DFT results

crystal	system	functional	remark	E_ads before reaction (negative = bound) [eV]	product energy with respect to the separated reactants [eV]	reaction energy from the separated reactants to the product, at the best site found [eV]
bare α-quartz SiO2(0001), closed by siloxane bridges	etch step (*O)2SiF2 + H2O(g) → (*O)SiF2(OH) + *OH (H2O breaking the Si-O back bond; once the site has reacted with 2 HF), 1.44 nm² cell	HSE06-D3(BJ)//r2SCAN+rVV10	not checked against measurements	-0.27	-0.09	-0.25